Formula	System	Functional	Remark	Ga–O distance (attacked atom to leaving atom) [Å]	Ga–O distance (attacked atom to the molecule's O) [Å]	Internuclear distance r from the transferred H to the O of the attacking molecule [Å]	r(leaving O···transferred H) [Å]
Ga2O3 (amorphous)	reaction Ga-O + H2O → Ga-OH + H-O of one molecule with one Ga-O bond, product of attack at the Ga of one GaO4 unit, on a typical 1.84 Å bond whose leaving O was shared by 3 Ga at 114° and 114° to it	r2SCAN+rVV10	a learned potential made the glass; other bonds change too; the attacked bond doesn't fully break	1.91	1.95	3.55	1.00